DFT results

With GFN1-xTB (tight binding), we obtain for NbWS4 [P-6m2, #187] (+1% biaxial strain in (0001), no Poisson relaxation) a N(E) within ~0.2 eV of EF of 0.761 states/eV per atom, a strain energy per atom of 2.197 meV per atom and an avg. in-plane stress (+ = tension) of 1.864 GPa.
With r2SCAN meta-GGA, we obtain for CoAg [Cmmm] a calculated bandgap energy of 0.00 eV.
With DFT (PBEsol), we obtain for Ga3PAs2 [Cc, #9] a V/N of 21.8 Å³/atom.
Calculations on Mo4SeTe7 [Pm] (+3% biaxial strain in the (001) plane, other dimensions held) with GLLB-SC yield a me* of 0.70 m_e.
Calculations on siderite (FeCO3) [R-3c] (-2% biaxial strain in the (11-20) plane) with DFT (PBEsol) yield a lattice parameter a of 4.627 Å, a cell parameter along the c axis of 14.59 Å, a calculated density of 4.184 g/cc, a ⟨dNN⟩ of 1.444 Å, a smallest first-neighbour distance of carbon of 1.290 Å and a distance from carbon to the furthest atom in its first coordination sphere of 1.290 Å. In experiments on unstrained FeCO3 (siderite, R-3c), the density is 3.9 g/cm³ (specific gravity). In experiments on unstrained FeCO3 (siderite, calcite type, R-3c), a = 4.689, c = 15.373 Å.
With DFT (PBEsol), we obtain for Si3C2Ge [I-4m2, #119] (-4.5% biaxial strain in (001), no Poisson relaxation) a calculated bandgap energy of 0.00 eV.
Calculations on AlCl3 [C2/m] (at 1 GPa) with HSE06@PBE yield a calculated bandgap energy of 6.48 eV.
Calculations on SnSiGe2 [P-4m2, #115] (biaxial ε∥ = -1%, (001) plane) with PET-MAD-S 1.6 (machine-learned potential) yield a strain energy per atom of 1.547 meV per atom and an avg. in-plane stress (+ = tension) of -1.029 GPa.